Calculated properties

TiAs2 (Pnnm); PBEsol; E_form -0.71 eV/atom
Hf4ZrCN4 (Cm), neutral Hf vacancy (site 2 of 4), 30-atom cell; PBEsol; electronic density of states near the Fermi level (within about 0.4 eV) 0.237 states/eV per atom
ZnFe2HfO6 (R3); PBEsol+U; maximum local spin moment 4.119 μB
LaBi2FeO6 (R3), Pb substituting for Bi (6-fold site), 1 in 8; PBE0 (remark: doubtful); theoretical largest gap near E_F 1.885 eV